Q: What does DFT (LDA) give for Mn$_4$Pd$_3$Pt in I4/mmm (-3.6% strain applied along the [100] axis)?
A: The net magnetic moment μ is 0.00 μB per atom.